Calculated properties

Task: estimate the GGA-PBEsol result for the band of the rock of CH3 bonded to Si (mixed with the bend of OH bonded to two Al; 4 modes per cell) at the reacting site before the step O-H* + O-SiMe2(NMe2)* → (O)2SiMe2* + HNMe2 (earlier: SiMe2(NMe2)2 binds at O-H and loses NMe2 as HNMe2) on OH-terminated α-Al$_{2}$O$_{3}$(0001) with 15.3 bridging OH nm⁻² (cell area 1.4 nm²) (remark: such values missed their lab check in r2SCAN+rVV10).
Answer: harmonic wavenumber (intensity-weighted mean) 771 cm-1

Task: estimate the rev-vdW-DF2 result for the band of the symmetric Si-C stretch of CH3 bonded to Si (mixed with the symmetric Si-O stretch of O bonded to two Si; one mode per cell) at the reacting site before the step O-SiMe3* + SiH(NMe2)3 → O-SiH(NMe2)2* + SiMe3(NMe2) (earlier: SiMe3(NMe2) binds at O-H and loses NMe2 as HNMe2) on α-cristobalite SiO2(101) with 4.9 single silanols per nm² (1.6 nm² cell) (remark: such values missed their lab check in r2SCAN+rVV10; less sure, as it couples to atoms that were held).
Answer: harmonic wavenumber 579 cm-1

Task: estimate the r2SCAN meta-GGA result for the O$_{i}$–Hf$_{Y}$ pair in C-type O$_{3}$Y$_{2}$ (charge -1, C1 symmetry, local vibrational mode: the highest of 3, mainly a stretch of Hf-O) (remark: its lab check passed, but had no case like this).
Answer: harmonic wavenumber 685 cm-1 and harmonic wavenumber (¹⁸O in place of ¹⁶O at the defect's O) 672 cm-1

Q: What does r²SCAN+rVV10 give for the band of the bend of CH bonded to two C and Co (mixed with the C-C stretch of CH bonded to two C and Co; the 4th highest in wavenumber of 6 such; 2 modes per cell) at the reacting site after the step CoCp(CO)2 → Co(C5H5)(CO)* + CO* on clean Ru(0001) surface (cell area 1.0 nm²) (remark: such values missed their lab check in r2SCAN+rVV10; the product may have lower forms)?
A: The harmonic wavenumber (intensity-weighted mean) is 1014 cm-1 and the harmonic wavenumber with D in place of H is 777 cm-1.

Q: What does GGA-PBEsol give for the band of the Ga-O stretch of OH bonded to Ga (one mode per cell) at the reacting site before the step O-SiH2(NHtBu)* + H2O → O-SiH2(OH)* + tBuNH2 (earlier: SiH2(NHtBu)2 binds at O-H and loses NHtBu as tBuNH2) on amorphous InGaZnO4 with 6.9 OH per nm² (1.2 nm² cell) (remark: such values missed their lab check in r2SCAN+rVV10; one small patch, and a learned potential made the glass)?
A: The harmonic wavenumber is 598 cm-1.

Task: estimate the r2SCAN meta-GGA result for the V$_{Si}$–P$_{Ge}$ pair in zincblende GeSi (an ordered alloy, charge +1, C3v symmetry, local vibrational mode: the only one, 2-fold degenerate).
Answer: harmonic wavenumber 436 cm-1 and harmonic wavenumber (64-site cell, one k-point) 441 cm-1

Q: What does HSE06 at r²SCAN's lattice give for the H$_{i}$–F$_{O}$ pair in rhombohedral AlLaO$_{3}$ (charge 0, C1 symmetry, local vibrational mode: the highest of 3)?
A: The harmonic wavenumber (80-site cell, one k-point) is 1516 cm-1.

Task: estimate the r2SCAN meta-GGA result for the La$_{Hf}$–C$_{O}$ pair in m-HfO$_{2}$ (charge 0, at a 4-fold site of O, C1 symmetry, local vibrational mode: the highest of 2, mainly a stretch of O-C) (remark: its lab check passed, but had no case like this).
Answer: harmonic wavenumber 1020 cm-1, harmonic wavenumber (¹³C in place of ¹²C at the defect's C) 997 cm-1 and harmonic wavenumber (¹⁸O in place of ¹⁶O at an O 1.41 Å from the defect's C) 996 cm-1

Q: What does r2SCAN meta-GGA give for Al on Ga's site next to Si on Ga's site in beta-Ga2O3 (C2/m) (charge +1, at a 6-fold site of Ga and a 4-fold site of Ga, Cs symmetry, local vibrational mode: the 3rd highest of 4) (remark: its lab check passed, but had no case like this)?
A: The harmonic wavenumber is 858 cm-1 and the harmonic wavenumber (³⁰Si in place of ²⁸Si at the defect's Si) is 849 cm-1.

Q: What does PBEsol at r²SCAN's lattice give for P on N's site next to interstitial F in wurtzite GaN (P63mc) (charge -1, Cs symmetry, local vibrational mode: the highest of 9, mostly of atoms other than the defect's F) (remark: the structure may be metastable in r2SCAN)?
A: The harmonic wavenumber is 784 cm-1.

Q: What does rev-vdW-DF2 give for the band of the O-H stretch of OH bonded to Ga (5 modes per cell) at the reacting site before the step O-H* + MoO2Cl2 → O-MoO2Cl* + HCl on GaAs(110) with all Ga on-top sites singly occupied by OH and all As on-top sites by H (cell area 1.4 nm²)?
A: The harmonic wavenumber (intensity-weighted mean) is 3651 cm-1.

Task: estimate the rev-vdW-DF2 result for the band of the antisymmetric deformation of CH3 bonded to N (mixed with the umbrella of CH3 bonded to N; the lower in wavenumber of 2 such; one mode per cell) at the reacting site after the step Hf(NMe2)4 → Hf(NMe2)3* + NMe2* on clean Ir(111) surface (cell area 1.0 nm²) (remark: such values missed their lab check in r2SCAN+rVV10; the product may have lower forms).
Answer: harmonic wavenumber 1350 cm-1

Task: estimate the rev-vdW-DF2 result for the band of the N-H stretch of hydrogen-bonded NH2 bonded to Si (the lower in wavenumber of 2 such; one mode per cell) at the reacting site after the step N-HfCl(NH2)2* + NH3 → N-Hf(NH2)3* + HCl (earlier: HfCl4 binds at N-H and loses Cl as HCl, then NH3 replaces the grafted group's Cl with NH2, releasing HCl (twice)) on (0001)-oriented β-Si$_{3}$N$_{4}$ with 6.0 NH$_{2}$ and 6.0 NH surface species per nm² (cell area 1.5 nm²) (remark: such values missed their lab check in r2SCAN+rVV10; the product may have lower forms).
Answer: harmonic wavenumber 3113 cm-1

Task: estimate the r2SCAN meta-GGA result for the Y$_{Zr}$–N$_{O}$ pair in monoclinic O$_{2}$Zr (No. 14) (charge +3, at a 3-fold site of O, C1 symmetry, local vibrational mode: the 2nd highest of 2, an asymmetric O-N-O stretch) (remark: its lab check passed, but had no case like this).
Answer: harmonic wavenumber 934 cm-1 and harmonic wavenumber (¹⁵N in place of ¹⁴N at the defect's N) 915 cm-1

Q: What does HSE06 at r²SCAN's lattice give for the Li$_{Zn}$–In$_{Zn}$ pair in SeZn (charge 0, Cs symmetry, local vibrational mode: the 2nd highest of 3)?
A: The harmonic wavenumber (64-site cell, one k-point) is 408 cm-1.

Q: What does rev-vdW-DF2 give for the band of the C-H stretch of CH bonded to two C and two Co (one mode per cell) at the reacting site after the step aniline → NHPh* + H* (aniline dissociates at a bond to H) on bare Co(0001) (0.8 nm² cell) (remark: such values missed their lab check in r2SCAN+rVV10; the product may have lower forms)?
A: The harmonic wavenumber is 2904 cm-1.